| Formula | Space group | System | Theory | Remark | VBM depth below vacuum [eV] |
|---|---|---|---|---|---|
| Tl2ZrBr6 | - | thin film exposing the (001) face, around 12 Å in thickness, indices relative to the ordered structure's axes | DFT (LDA) | - | 6.49 |
| Hf3PtS8 | - | neutral S vacancy (site 2 of 4) in a sheet, 36-atom cell | DFT (LDA) | - | 5.88 |
| Sr2CdSb2 (100) | Cmc21 | 9.5 Å thick film | HISS | - | 4.18 |
| Bi2In2Sb2Te9 | C2/m | atomically thin sheet, layer number N = 1 | DFT (LDA) | - | 5.34 |
| ordered AlAs0.4Sb0.6 (11-20) | R3m | 8.4 Å thick film | HISS | - | 5.69 |
| Rb2SiF6 (110) | Fm-3m | 5.9 Å thick film | HSE06@PBE | - | 9.79 |
| Ca2ZrO4 | Pbam | (010) surface, 19.6 Å film | DFT (PBEsol) | - | 4.94 |
| Mg2AgGaSe4 (100) | I-42m | 8.9 Å thick film | HISS | - | 6.79 |
| Ca3STe2 (11-20) | P-3m1 | 8.6 Å thick film | hybrid DFT (HSE06) | - | 4.96 |
| SiP | R3m | sheet, 1 layer | HSE06+D3 | - | 6.47 |
| HfSn2S6 | P-31m | atomically thin sheet, N = 2 layers | HSE06+D3 | - | 7.52 |
| K2AgAuTe2 (11-20) | P-6m2 | 9.4 Å thick film | DFT (r2SCAN) | - | 4.71 |
| RaCa2As2 (11-20) | P-3m1 | 9.7 Å thick film | MS0 | - | 3.62 |
| Pb2OF2 (100) | P42/nmc | 8.2 Å thick film | r2SCAN+rVV10 | - | 6.59 |
| YHBrI | P63mc | atomically thin sheet, N = 4 layers | r2SCAN+rVV10 | doubtful | 5.79 |
| KSnH (100) | Ama2 | 14.0 Å thick film | DFT (PBEsol) | - | 2.94 |
| Cu2HfS2Se | C2/m | (001) surface, 13.3 Å film | hybrid DFT (HSE06) | - | 5.05 |
| MgAgP (110) | F-43m | 4.3 Å thick film | HSE12s | - | 4.48 |
| TlTaF6 (11-20) | R-3m | 3.9 Å thick film | MS1 | - | 8.82 |
| Pb2O3 | - | thin film exposing the (001) face, ca. 9 Å thick, outermost lead exchanged for tin | DFT (PBEsol) | - | 5.38 |
| BeSnSb2 | I-42d | (110) surface, 10.7 Å film | hybrid DFT (HSE06) | - | 4.89 |
| HgZnSSe (11-20) | R3m | 8.1 Å thick film | hybrid DFT (HSE06) | - | 6.22 |
| AcTlI | - | atomically thin sheet | BEEF-vdW | - | 4.20 |
| Ba4AsBr5 (100) | Immm | 9.7 Å thick film | r2SCAN+rVV10 | - | 3.14 |
| CuAsSe2 (100) | Pna21 | 7.6 Å thick film | DFT (r2SCAN) | - | 5.18 |
| V2CdBr6 | - | neutral bromine vacancy defect (next to 3 V) in a sheet, 27-atom simulation cell | DFT (r2SCAN) | not the ground state | 4.87 |
| Na2ZrCl6 | R-3 | atomically thin sheet, N = 2 layers | HSE06+D3(BJ) | - | 9.07 |
| HfPt2S2Se4 | C2/m | atomically thin sheet, layer number N = 1 | r2SCAN+D3(BJ) | - | 5.81 |
| stannite Cu2HgSiTe4 (100) | - | 15.2 Å thick film | hybrid DFT (HSE06) | - | 5.00 |
| Cu2MoBr6 | R-3 | atomically thin sheet, N = 2 layers | HSE06+D3(BJ) | - | 6.63 |
| Fr2ScInCl6 | Fm-3m | (110) surface, 11.6 Å film | HSEsol | - | 6.30 |
| TiSiC2 | R3m | (11-20) surface, 7.9 Å film | DFT (PBEsol) | doubtful: the cells may differ in a second way, such as a distortion that only some of them made, so their differences needn't come from the stated change | 4.19 |